First-principles data

Q: What does HSE06-D3(BJ)//r2SCAN+rVV10 give for the etch step (*O)3SiCl + H2O(g) → (*O)2SiCl(OH) + *OH (H2O breaking the Si-O back bond) on (101) face of low cristobalite (SiO2) bearing 4.9 Cl atoms per nm² (1.63 nm² cell) (remark: not checked against measurements)?
A: The ΔE_ads prior to reaction (< 0 when bound) is -0.20 eV and the energy change on forming the product from the separated reactants is -0.01 eV.

Task: estimate the r2SCAN result for B on C's site in 3C-SiC [F-43m] (net spin 1 μB at charge 0 and 0 μB at charge -1) (remark: from an extrapolated curve; such barriers missed their lab check, and real ones can be far lower).
Answer: Marcus-theory energy barrier to electron capture, initial charge 0 0.92 eV, classical hole capture barrier at charge -1 from the configuration coordinate diagram 0.03 eV and ΔEb for h⁺ capture (Marcus), initial charge state -1 0.01 eV

Q: What does r2SCAN+rVV10//rev-vdW-DF2 give for HI adsorbed on Rh(111) precovered with 3.0 PF3 per nm² (1.01 nm² cell) (remark: the same calculation in rev-vdW-DF2 missed its lab check on clean surfaces; the slab's lower magnetic state isn't used)?
A: The adsorbate binding energy (negative = attractive) is -1.06 eV.

Task: estimate the RPBE//rev-vdW-DF2 result for the reaction Hf(MeCp)(NH)* → Hf(MeCp)N* + H* on Hf/N-terminated HfN(100) (remark: the barrier may be too low, as DFT didn't follow the whole path).
Answer: barrier height from the adsorbed reactant to the transition state 1.06 eV

Task: estimate the r2SCAN+rVV10 result for the reaction Al-N + CH3OH → Al-OCH3 + H-N of one molecule with one Al-N bond in AlN in non-crystalline form (at one 1.89 Å bond picked as typical, with the attacked Al bonded to 4 N, and the leaving N to 4 Al at angles of 100°, 121° and 122° to the bond, in the product) (remark: a learned potential made the glass; other bonds change too; the molecule falls apart with no barrier; the attacked bond doesn't fully break).
Answer: Bader effective charge of the Al being attacked 2.44 e, net atomic charge of the leaving N from Bader analysis -2.03 e, Bader effective charge of the O atom originating from the molecule -1.45 e and transferred-H Bader charge 0.39 e

Q: What does HSE06 give for Se on O's site in alpha-quartz GeO2 [P3121]?
A: The zero-phonon line for electron capture in charge state +1 is 3.50 eV, the dFC (electron capture, initial charge state +1) is 0.92 eV, the ⟨ħω⟩ (e⁻ capture, initial q = +1) is 61 meV, the lower-bound estimate of the Huang–Rhys parameter S for electron trapping in charge state +1 is 15.0, the classical activation energy for non-radiative electron capture by a centre of charge +1 is 1.81 eV and the photoluminescence peak energy for radiative recombination of a conduction-band electron with the defect in charge state +1 is 2.58 eV.

Q: What does r2SCAN on r2SCAN+rVV10 geometries give for a C atom (bonded to 3 H and C; one of 4 alike) of intact adsorbed SiH2(NEt2)2 on adsorbate-free Cu(111) (coverage 0.67 per nm²)?
A: The Q_Bader of C (ground state) is -0.02 e and the spread of initial-state C 1s binding-energy shifts over like sites (maximum minus minimum) is 0.32 eV.

Q: What does r2SCAN give for an O atom (bonded to 2 In and 2 Zn; 3.16 Å from the defect) at interstitial H (charge +1; as a hydroxyl; nearest metals Zn at 2.4 Å, Zn at 2.5 Å, Zn at 2.6 Å, Zn at 2.7 Å and In at 2.7 Å) in amorphous InZnO_x (In/Zn = 1/2) (remark: not checked against measurements; a learned potential made the glass; without the cell's charged background, about 0.2 eV higher per unit of positive charge; with the core hole its sign may differ)?
A: The initial-state O 1s core-level binding energy shift relative to the O average in the defect-free film is -0.15 eV and the initial-state O 1s core-level binding energy shift relative to the same atom in the defect-free structure is -0.09 eV.

Q: What does r2SCAN+rVV10//rev-vdW-DF2 give for Al(N(CH3)2) adsorbed at the Al/Ru-terminated (110) face of RuAl (remark: the same calculation in rev-vdW-DF2 missed its lab check; the slab's lower magnetic state isn't used)?
A: The formation energy (reference phases: Al(s), CH4(g), NH3(g), H2(g)) is 0.16 eV.

Task: estimate the DD-PBE0 on r2SCAN geometries result for an extra Al atom in amorphous GeS2 (charge +3, Fermi level at mid-gap, mean over cells' lowest sites) (remark: not checked against measurements; a learned potential made the glass; the guest binds to a flaw of the glass in some cells).
Answer: dissolution energy with respect to a free Al atom -2.71 eV

Task: estimate the PBEsol on r2SCAN geometries result for Mo_{Os} in cubic OsAl [Pm-3m, No. 221] (rich limits set by the pure elements or spontaneous vacancies, ignoring other compounds) (remark: not checked against measurements).
Answer: solution energy of Mo under Os-rich conditions, relative to bulk Mo 0.81 eV and solution energy of Mo under Al-rich conditions, relative to bulk Mo 0.10 eV

Q: What does HSE06 give for K on Bi's site in rhombohedral Bi2Se3 [R-3m]?
A: The shortest K–Se bond length, q = 0 is 3.10 Å, the magnitude of the K displacement from its lattice site for defect charge 0 is 0.37 Å, the shortest K–Se bond length, q = -2 is 3.12 Å and the magnitude of the K displacement from its lattice site for defect charge -2 is 0.07 Å.